DFT results

Task: estimate the r2SCAN result for Mo at the Σ13 (31-40)[0001] symmetric tilt grain boundary in hcp Ru (one solute per 0.83 nm² of boundary area) (remark: not checked against measurements; the host has moments that may be an artifact).
Answer: surface segregation energy from a substitutional site in bulk Ru, solute left at its as-cleaved site (negative if bound) -0.07 eV

Task: estimate the LDA result for vacancy-compensated Mg-doped ZrO₂ in the antipolar Pbca structure, 3.12% Mg on cation sites, 1.56% V_O on O sites (+2% biaxial strain relative to the polar phase's (111) plane, lowest-energy orientation for this phase, one Zr₃₁MgO₆₃ SQS cell) (remark: not checked against measurements).
Answer: energy relative to the polar orthorhombic Pca2_1 film 1.4 meV per formula unit

Task: estimate the PBE0-D3(BJ)/SMD//B3LYP-D4 result for aqueous-phase Si–H bond breaking induced by OH⁻ in the SiH₂(GeH₃)–H cluster representing SiGe (plus 3 explicit H2O, etchant conc. 1 M, proceeding associatively on a path other than the lowest found) (remark: this method missed its lab check).
Answer: Gibbs free energy barrier at 25 °C (largest rise from the reactants or any preceding minimum) 79.9 kJ mol⁻¹

Q: What does r2SCAN+rVV10 give for one Ne atom on free-standing monolayer h-BN with a divacancy (at its physisorption site)?
A: The total magnetic moment is 0.00 Bohr magnetons.

Task: estimate the r2SCAN+rVV10 result for a freestanding (11-20)-oriented film of wurtzite AlN (P63mc, 10 cation layers thick) (3 HF adsorbed on each surface per 27 Å² cell) (remark: not checked against measurements).
Answer: average bond length in cation layer 1 from the surface (averaged over both surfaces) 1.829 Å, average bond length in cation layer 2 from the surface (averaged over both surfaces) 1.854 Å, average bond length in cation layer 3 from the surface (averaged over both surfaces) 1.894 Å, average bond length in cation layer 4 from the surface (averaged over both surfaces) 1.886 Å and average bond length in cation layer 5 from the surface (averaged over both surfaces) 1.889 Å

Task: estimate the r2SCAN result for a Zn atom (bonded to 5 O; 3.82 Å from the defect) at an O vacancy (charge 0; the missing O was bonded to 2 In and 1 Ga; nearest metals In at 1.5 Å, Ga at 1.7 Å, In at 2.5 Å, Zn at 3.2 Å and In at 3.5 Å) in underdense amorphous InGaZnO₄ of density 5.53 g/cm³ (remark: such values missed their lab check; a learned potential made the glass).
Answer: ⁶⁷Zn NQCC (C_Q) 22.5 MHz and quadrupole asymmetry parameter η 0.35

Q: What does r2SCAN+rVV10 give for the reaction Zr-O + H2O → Zr-OH + H-O of one molecule with one Zr-O bond in amorphous phase of ZrSiO₄ (one scissile bond of 2.02 Å chosen for a low-energy product, 6 O around the attacked Zr, 3 Zr around the leaving O at 92° and 159° to the scissile bond) (remark: not checked against measurements; a learned potential made the glass; other bonds change too; the search is unsure in glasses with a metal)?
A: The reactant complex energy with respect to the isolated molecule and the empty glass is -1.15 eV.

Task: estimate the DD-PBE0 on HSE06 geometries result for F on O's site next to a vacancy of O in monoclinic ZrO2 (P21/c) (charge 0, spin 1/2, on the O site with 4 Zr at a mean 2.21 Å and the O site with 3 Zr at a mean 2.09 Å, about C1 symmetry, nucleus: Zr with 6 O at 2.06 to 2.26 Å, 3.34 Å from the atom with the most spin).
Answer: local spin population from Voronoi analysis 0.079 electrons

Q: What does transition-state theory on rev-vdW-DF2//r2SCAN+rVV10 (no better than guessing on published processes) give for the initial uptake of RuO4 after the inhibitor 1,3-dimethylimidazol-2-ylidene (100 Pa; a full layer wherever it stays) on bare TiN(100) surface relative to an amorphous Si₃N₄ surface with NH₂ and NH densities of 4.3 and 4.3 nm⁻² (gas-phase precursor at a pressure of 10 Pa) (remark: this method missed its lab check on sticking probabilities; first steps on ideal surfaces, not a film's selectivity; one patch of a glass that a learned potential made; the limits are for a further step that takes 1 s or no time; the slab has a lower form; this approach missed its lab check on selectivity; uptake on TiN(100) is rough)?
A: The lower bound on log₁₀(r_TiN(100)/r_Si₃N₄) at 350 °C is 7.8 and the upper bound on log10(r_TiN(100)/r_Si₃N₄) at 350 °C is 10.1.

Q: What does LAK on r2SCAN geometries give for a Ga atom (neighbours O at 1.82, 1.83, 1.84 and 1.88 Å; nearest metal Zn at 2.99 Å; 4.72 Å from the defect) at an O vacancy (charge +1; the missing O was bonded to 3 Ga; nearest metals Ga at 1.8 Å, Ga at 2.0 Å, Ga at 2.1 Å, Zn at 3.3 Å and Zn at 3.6 Å) in a-Ga-Zn-O (cation ratio Ga:Zn = 1:1) (remark: a learned potential made the glass; this form is never the stable one in HSE06)?
A: The s-orbital spin population in the atom's PAW sphere is 0.003 electrons, the atomic p spin population (PAW sphere) is 0.003 electrons and the d contribution to the atomic spin moment inside the PAW sphere is 0.001 electrons.

Q: What does HSE06 (relaxed in HSE06) give for a-InGaZnO (In:Ga:Zn = 4:2:3) with one O atom replaced by F (O site, original bond lengths 1.85 Å (Ga), 2.09 Å (In), 2.14 Å (In)) (remark: a learned potential made the glass; not checked against measurements; one site in one model)?
A: The E_CBM - E(-1/+1) is -0.64 eV.

Q: What does r2SCAN+rVV10 on r2SCAN geometries give for cleavage through a sheet of Li on Cu sites in the (111) plane of copper (Cu) (Fm-3m, #225) (Γ_Li = 4.52 nm⁻² (1 per 4 primitive 2D cells), cell charge q = 0, cleaved between atomic planes spaced by 2.06 Å) (remark: not checked against measurements)?
A: The change in unrelaxed cleavage energy per Li atom with respect to the pristine crystal is -0.27 eV, the critical stress σc for rigid cleavage, estimated at the r²SCAN peak-stress opening is 22.2 GPa and the relative change in maximum cleavage stress with respect to the pristine crystal, estimated at the separation where the r²SCAN traction peaks is -7.9 %.

Q: What does RPBE on r2SCAN geometries give for a neutral Ta vacancy in TaC (Fm-3m) (rich limits set by the pure elements or spontaneous vacancies, ignoring other compounds) (remark: not checked against measurements)?
A: The formation energy under Ta-rich conditions is 2.48 eV and the formation energy under C-rich conditions is 2.07 eV.

Task: estimate the r2SCAN+rVV10 result for a 5-atom Ru cluster on TiN(111) terminated by a complete O layer at the positions of the next N layer (minimum-energy configuration found, non-reacted with the surface) (remark: this method missed its lab check; an idealized termination).
Answer: energy gain per atom on clustering of isolated adatoms (positive if clustering is favorable) 0.94 eV, detachment energy of one atom to an isolated adatom 1.81 eV, E/atom above the bulk metal 2.84 eV and average energy per atom needed to remove all atoms of the cluster from the surface to vacuum as free atoms 3.83 eV

Task: estimate the PBE0-D3(BJ)/SMD//B3LYP-D4 with 12 explicit outer waters result for the complexation reaction [SnF₂(H₂O)] + F⁻ ⇌ [SnF₃]⁻ + H₂O in aqueous solution (remark: the same calculation in ωB97M-V/SMD missed its lab check; the method's mean absolute error on like measurements is 2.2 log units).
Answer: log10 K_assoc at T = 25 °C 1.0

Q: What does RPBE ΔSCF on r2SCAN+rVV10 geometries give for an N atom (bonded to 2 C and Si) of intact adsorbed SiH(NMe2)3 on bare NiAl(110) surface (at a coverage of 1.08/nm²) (remark: its lab check passed, but had no case like this; at best metastable, as a reacted form is lower; the hole is probably overscreened in this small cell; a charge-transfer final state, so the main line may lie higher)?
A: The N 1s binding energy (referenced to the Fermi level, calibrated to one measured line) is 400.05 eV.

Q: What does optB88-vdW//rev-vdW-DF2 give for AlBr adsorbed on the Mo (321) facet (remark: the same calculation in rev-vdW-DF2 missed its lab check on binding energies; some starts fell apart, so it may be short-lived)?
A: The adsorption Gibbs free energy ΔG_ads(T, p) at T = 200 °C and p = 10 Pa, harmonic approximation is -2.43 eV, the adsorption Gibbs free energy ΔG_ads(T, p) at T = 300 °C and p = 10 Pa, harmonic approximation is -2.19 eV and the adsorption Gibbs free energy ΔG_ads(T, p) at T = 400 °C and p = 10 Pa, harmonic approximation is -1.94 eV.

Task: estimate the r2SCAN+rVV10 result for a free-standing (011) film of 8 cation layers cut from polar orthorhombic (Pca21) Hf0.5Zr0.5O2 (polar axis c, Hf and Zr in alternate planes, at +1.5% biaxial strain, bare, faces named by its polarization as cut) (remark: not checked against measurements; the film left that phase as it relaxed, and what it became depends on the search).
Answer: (E_slab − N·E_bulk)/(2A), with E_bulk at the same strain as the slab 1.692 J m-2, energy with respect to strain-free monoclinic bulk (P21/c) 565.6 meV per cation and vacuum level difference between the polar faces (positive minus negative) 0.01 eV

Q: What does r2SCAN+rVV10 give for the reaction NH3(g) → NH2* + H* (dissociative adsorption) at two top atoms that surface each other across a trough (bare Si and bare Si) on otherwise hydrogen-covered silicon (110) surface (periodic surface cell, 1.25 nm²) (remark: not checked against measurements)?
A: The adsorption energy before reaction, E(adsorbed) − E(separated) is -1.61 eV and the E_rxn (product vs. separated reactants) is -2.48 eV.

Q: What does PBEsol on r2SCAN+rVV10 geometries give for a freestanding anatase-phase (I41/amd) TiO₂ nanosheet with (001) faces and 6 cation layers (3 adsorbed HF per face in a 2×2 cell (57 Å²)) (remark: not checked against measurements)?
A: The surface energy per unit area (mean of both faces, relative to the crystal and free HF at 0 K) is -0.29 J m-2 and the mean HF uptake energy per molecule, relative to the adsorbate-free film (negative if downhill) is -1.652 eV.

Task: estimate the PBEsol result for the (100) TB in β-Ga₂O₃ (remark: not checked against measurements).
Answer: σGB (grain boundary energy) 0.009 J m-2

Task: estimate the r2SCAN result for oxygen vacancy with 2 incorporated fluorine atoms near the interface of amorphous Al₂O₃ on amorphous InGaZnO₄ (within non-crystalline Al₂O₃, 1.4 Å from interface no. 2) (remark: one site in one model; a nearby site is lower; a lower state of another sort isn't counted; a lower structure may be missing; not checked against measurements).
Answer: energy released on binding 2 free F atoms, for EF = E_VBM of amorphous InGaZnO₄ 6.71 eV, binding energy of 2 F relative to free atoms (positive = bound), with the Fermi level at midgap of amorphous InGaZnO₄ 8.22 eV and Eb relative to 2 free F atoms (positive if bound), EF at the CBM of a-InGaZnO₄ 9.73 eV

Task: estimate the r2SCAN+rVV10//rev-vdW-DF2 result for (CH3)3CNH2 adsorbed on Rh(111) precovered with 7.9 NH per nm² (1.01 nm² cell) (remark: the same calculation in rev-vdW-DF2 missed its lab check on clean surfaces; the slab's lower magnetic state isn't used).
Answer: adsorption energy ΔE_ads (exothermic negative) -0.65 eV

Q: What does harmonic transition-state theory on rev-vdW-DF2 give for C₂H₅* dissociation into CH₃* and CH₂* on the Al/Ir-terminated IrAl(110) surface (remark: this method missed its lab check on barriers)?
A: The log10 kf(200 °C) in s⁻¹ is -3.4, the log10 kf(300 °C) in s⁻¹ is -0.6, the log10 kf(400 °C) in s⁻¹ is 1.3 and the lg(k_rev/s⁻¹) at 300 °C, site-normalised, unit coverages is 1.6.

Q: What does rev-vdW-DF2 with HSE06 band edges give for I on Se's site in gamma-InSe (R3m) (on the 3a site with 3 In neighbours at a mean 2.65 Å, with the pure elements as reservoirs) (remark: not checked against measurements)?
A: The ΔHf (EF = E_VBM + Eg/2) is 0.82 eV and the thermodynamically stable charge state at EF = E_VBM + Eg/2 is 1 e.

Q: What does optB88-vdW//rev-vdW-DF2 give for AlBr₃ adsorbed on the W (110) facet (remark: the same calculation in rev-vdW-DF2 missed its lab check on binding energies; a pose with a barely broken bond is lower; some starts fell apart, so it may be short-lived)?
A: The adsorption Gibbs free energy ΔG_ads(T, p) at T = 200 °C and p = 10 Pa, harmonic approximation is -1.42 eV, the adsorption Gibbs free energy ΔG_ads(T, p) at T = 300 °C and p = 10 Pa, harmonic approximation is -1.17 eV and the adsorption Gibbs free energy ΔG_ads(T, p) at T = 400 °C and p = 10 Pa, harmonic approximation is -0.92 eV.

Q: What does r2SCAN give for a lattice vacancy complexed with a substitutional germanium dopant in diamond (carbon) (most stable configuration on the diffusion path) (remark: this method missed its lab check)?
A: The lowest eigenvalue of the elastic dipole tensor in charge state -2, with the Fermi level at the VBM (positive for lattice expansion) is -16.8 eV, the P2 (principal elastic dipole components ordered P1 ≤ P2 ≤ P3, positive = expansive), q = -2, EF = E_VBM is 32.7 eV and the highest elastic dipole principal value for the defect with charge -2, Fermi level at the top of the valence band (expansion positive) is 32.7 eV.

Q: What does RPBE-D3//r2SCAN+rVV10 give for SiH₄ on P-dimer-terminated InP(100)-(2×2) with an H coverage of one per dimer (not dissociated, surface concentration 0.72E14 cm-2) (remark: not checked against measurements)?
A: The adsorbate binding energy Eb (more negative = stronger binding) is -0.27 eV.

Q: What does r2SCAN+rVV10//PBE0-D3(BJ) give for the gas-phase reaction Al(CH3CH(CH2)CH3)2Cl → Al(CH3CH(CH2)CH3)(CH3)Cl + CH3CHCH2 (remark: the same calculation in ωB97M-V missed its lab check on main-group barriers)?
A: The ΔH‡(298 K), single step is 125.3 kJ mol⁻¹.

Q: What does rev-vdW-DF2 give for Si(CH₃)₂ adsorbed on the Ni (111) facet?
A: The nearest surface Ni distance from adsorbate Si is 2.24 Å, the C–H bond length in the adsorbate is 1.10 Å and the C–Si bond length in the adsorbate is 1.89 Å.

Task: estimate the ωB97M-V//ωB97X-D3(BJ) result for the gas-phase dissociative ionization e⁻ + WF5(NEt2) → WF5 + NEt2⁺ (rearranged) + 2 e⁻ (remark: not checked against measurements).
Answer: thermochemical threshold at 0 K 8.07 eV

Q: What does transition-state theory with Eckart tunneling on r2SCAN-D4//ωB97X-D3(BJ) give for the gas-phase ligand exchange SiH3N(CH3)2 + SiH3N(CH3)2 → SiH2(N(CH3)2)2 + SiH4 (remark: not checked against measurements)?
A: The common logarithm of the high-pressure limiting rate coefficient in cm³ molecule⁻¹ s⁻¹ at 100 °C is -25.6, the common logarithm of the high-pressure limiting rate coefficient in cm³ molecule⁻¹ s⁻¹ at 200 °C is -23.7, the common logarithm of the high-pressure limiting rate coefficient in cm³ molecule⁻¹ s⁻¹ at 300 °C is -22.4 and the common logarithm of the high-pressure limiting rate coefficient in cm³ molecule⁻¹ s⁻¹ at 400 °C is -21.5.